DFT results

DD-RSH-CAM run on cubic Sc2O3 (space group Ia-3), Co on Sc's site, on the 8a site with 6 O neighbours at a mean 2.12 Å finished: distance from the Co atom to its nearest neighbour, O (charge +4) = 1.92 Å, displacement of the Co atom from the lattice site (charge +4) = 0.22 Å, distance from the Co atom to its nearest neighbour, O (charge +3) = 1.91 Å, displacement of the Co atom from the lattice site (charge +3) = 0.20 Å, distance from the Co atom to its nearest neighbour, O (charge +1) = 1.97 Å, displacement of the Co atom from the lattice site (charge +1) = 0.11 Å
HSE06 run on anatase TiO₂, Co-for-Ti substitution (remark: this charge state isn't settled) finished: distance from the Co atom to its nearest neighbour, O (charge +5) = 1.74 Å, displacement of the Co atom from the lattice site (charge +5) = 0.31 Å, distance from the Co atom to its nearest neighbour, O (charge +3) = 1.74 Å, displacement of the Co atom from the lattice site (charge +3) = 0.27 Å, distance from the Co atom to its nearest neighbour, O (charge -2) = 2.02 Å, displacement of the Co atom from the lattice site (charge -2) = 0.02 Å
HSE06 run on rhombohedral BaTiO₃ (space group #160), Co interstitial finished: distance from the Co atom to its nearest neighbour, O (charge +5) = 1.76 Å, distance from the Co atom to its nearest neighbour, O (charge +3) = 1.81 Å, distance from the Co atom to its nearest neighbour, O (charge +2) = 1.85 Å, distance from the Co atom to its nearest neighbour, O (charge +1) = 1.93 Å, distance from the Co atom to its nearest neighbour, O (charge 0) = 1.95 Å, distance from the Co atom to its nearest neighbour, O (charge -1) = 1.95 Å
r2SCAN run on ordered Hf₀.₅Zr₀.₅O₂ (space group #4), Co interstitial, ordered phase of the alloy finished: distance from the Co atom to its nearest neighbour, O (charge +3) = 1.85 Å, distance from the Co atom to its nearest neighbour, O (charge +1) = 1.92 Å, distance from the Co atom to its nearest neighbour, O (charge 0) = 1.92 Å, distance from the Co atom to its nearest neighbour, O (charge -1) = 1.85 Å, distance from the Co atom to its nearest neighbour, O (charge -3) = 1.98 Å
r2SCAN run on Zn2SnO4 (space group P4122), Co on Zn's site, on the 4a site with 6 O neighbours at a mean 2.13 Å (remark: this charge state isn't settled) finished: distance from the Co atom to its nearest neighbour, O (charge +2) = 1.90 Å, displacement of the Co atom from the lattice site (charge +2) = 0.11 Å, distance from the Co atom to its nearest neighbour, O (charge +1) = 1.95 Å, displacement of the Co atom from the lattice site (charge +1) = 0.14 Å, distance from the Co atom to its nearest neighbour, O (charge 0) = 1.98 Å, displacement of the Co atom from the lattice site (charge 0) = 0.12 Å
r2SCAN run on tetragonal PbTiO₃ (space group #99), Co interstitial finished: distance from the Co atom to its nearest neighbour, O (charge 0) = 2.00 Å